Compound  Space group  Case  Method  Mean atomic volume [Å³/atom]
CuHgScTe3  Cm  -  r²SCAN  32.0
HfTi4N  C2/c  +2.4% isotropic strain within the (010) plane  PET-MAD-S 1.6 (machine-learned potential)  16.4